First-principles data

Compound & Space group & System & Theory & Result \\
\hline
HfZr2TaSe8 & C2/m & Sb substituting for Se (site 4 of 4), 1 in 16 & rVV10 & DOS within ~0.4 eV of EF 0.402 states/eV per atom \\
SrCa2As2 & P-3m1 & Ca-site Lu (Lu_Ca), substituted fraction x = 1/12 & PBEsol & substitutional energy 0.66 eV \\